Calculated properties

Crystal & Symmetry & Functional & Average Bader charge of Ca [e] & Average Bader charge of Pd [e] & Average Bader charge of Zn [e] \\
\hline
orthorhombic Ca$_{3}$Pd$_{3}$Zn & Cmcm & r²SCAN & 1.34 & -1.31 & -0.10 \\